First-principles data

single-layer α-In₂Se₃-structured AlInS₃ with atomic planes S/Al/S/In/S from the bottom up (AbCaB phase, octahedral–octahedral, middle anion central, independently optimized lattice, zero at the polar form with the fourfold cation beneath) was studied in PBEsol (remark: not checked against measurements), where its ΔE_tot w.r.t. the polar polymorph equals 73.81 meV per 5-atom cell.
an α-In₂Se₃-type In₂SSe₂ monolayer ordered Se-In-S-In-Se upward (in a form with sixfold metals and the middle anion centred (AbCaB), on its own relaxed lattice) was studied in r2SCAN (remark: not checked against measurements), where its ΔE_tot w.r.t. the polar polymorph equals 182.10 meV per 5-atom cell.
an α-In₂Se₃-type single layer of AlInSSe₂ whose five atomic planes run Se, Al, S, In, Se from the bottom up (the polar form is the one with its fourfold metal below, lowest form kept from a search in a 1×1 cell, on the polar form's lattice, space group P3m1) was studied in r2SCAN+rVV10 (remark: not checked against measurements; only roughly relaxed, and may have returned to the polar or another known form), where its ΔE_tot w.r.t. the polar polymorph equals 2.00 meV per 5-atom cell, its unsigned electrostatic potential step across it equals 1.60 V and its thickness from atomic positions (z_max − z_min) equals 6.24 Å.
an α-In2Se3-type monolayer of Al2SSe2 (S-Al-Se-Al-Se from the bottom) (the polar form is the one with its fourfold metal below, in a form with sixfold metals and the middle anion off-centre, on its own relaxed lattice) was studied in r2SCAN (remark: not checked against measurements), where its ΔE_tot w.r.t. the polar polymorph equals 110.61 meV per 5-atom cell.
Within PBEsol, an α-In2Se3-type monolayer of In2Se3 (in a form with sixfold metals and the middle anion off-centre, on the polar form's lattice) (remark: not checked against measurements) is found to have a ΔE_tot w.r.t. the polar polymorph of 1.00 meV per 5-atom cell.
an α-In2Se3-type monolayer of In2Se2Te (Se-In-Se-In-Te from the bottom) (the polar form is the one with its fourfold metal below, in a form with sixfold metals and the middle anion off-centre, on the polar form's lattice) was studied in PBEsol (remark: not checked against measurements; rough, as the gap is nearly or fully closed; the gap closes away from the polar form, so it's sensitive to the k-mesh), where its ΔE_tot w.r.t. the polar polymorph equals 54.67 meV per 5-atom cell.
an α-In₂Se₃-type Ga₂SeTe₂ monolayer ordered Te-Ga-Se-Ga-Te upward (in a form with both metals fourfold, on the polar form's lattice) was studied in PBEsol (remark: not checked against measurements; the gap closes away from the polar form, so it's sensitive to the k-mesh), where its ΔE_tot w.r.t. the polar polymorph equals -22.47 meV per 5-atom cell.
a single layer of In₂O₃ adopting an α-In₂Se₃-type lattice (sixfold-coordinated metals with the central anion layer centred (AbCaB stacking), FE lattice constants) was studied in r2SCAN (remark: not checked against measurements), where its ΔE_tot w.r.t. the polar polymorph equals -316.34 meV per 5-atom cell.
an α-In₂Se₃-type single layer of AlGaS₂Se whose five atomic planes run S, Al, Se, Ga, S from the bottom up (AbBaC-stacked and polar, strained to the lattice of the polar form, which has its tetrahedral metal below) was studied in PBEsol (remark: not checked against measurements), where its ΔE_tot w.r.t. the polar polymorph equals -14.85 meV per 5-atom cell.